We ran hybrid DFT (HSE06) on Ti3Zn (space group Pm-3n, No. 223) (remark: without LO-TO splitting) and found that its highest optical phonon frequency at Γ is 356 1/cm.